DFT results

ScAl₃N₄ (space group Amm2) was studied in r2SCAN meta-GGA, where its r2SCAN-calculated ε_inf equals 4.92.

MoCoB₂ (space group Pnma) was studied in DFT (PBEsol), where its incompressibility equals 322 GPa.

Ca₄Ta₂O₉ (space group P3̄c1) was studied in Boltzmann equation in r2SCAN, where its Wigner coherence term as a fraction of the total lattice thermal conductivity at 300 K (r2SCAN, Boltzmann transport) equals 10.31 %, its ratio of maximum to minimum directional lattice thermal conductivity at 300 K from the Boltzmann transport equation with the r2SCAN functional equals 1.07, its minimum over directions of the lattice thermal conductivity κl at 300 K from r2SCAN Boltzmann transport equals 4.74 W m⁻¹ K⁻¹, its mean relative phonon linewidth at 300 K (BTE, r2SCAN) equals 2.04 % and its average lattice thermal conductivity at 300 K (r2SCAN) equals 4.86 W m⁻¹ K⁻¹.

Within r2SCAN meta-GGA, a MnFe₄Si₃(010) slab (space group Amm2) is found to have an E_vac − EF of 4.82 eV.

Tl₃NbS₄ (space group I4̄3m) was studied in r2SCAN+rVV10, where its average volume per atom equals 27.9 Å³/atom.

Within phonons alone in r2SCAN, at 300 K, ZrNbN (space group P4/nmm) is found to have an electron mean free path λ at 300 K (r2SCAN) of 5.8 nm.

Within HSE06 hybrid DFT, BaSrCe₂O₆ (space group P2₁/m) is found to have a calculated energy band gap of 4.17 eV.

Within Boltzmann equation in r2SCAN+rVV10, Sr3(BO3)P (space group P63/mmc) is found to have a Wigner coherence term as a fraction of the total lattice thermal conductivity at 300 K (r2SCAN, Boltzmann transport) of 5.21 %, a ratio of maximum to minimum directional lattice thermal conductivity at 300 K from the Boltzmann transport equation with the r2SCAN functional of 1.09, a minimum over directions of the lattice thermal conductivity κl at 300 K from r2SCAN Boltzmann transport of 3.18 W m⁻¹ K⁻¹, a mean relative phonon linewidth at 300 K (BTE, r2SCAN) of 2.00 % and a mean phonon thermal conductivity κph at 300 K calculated using r2SCAN with van der Waals corrections of 3.38 W m⁻¹ K⁻¹.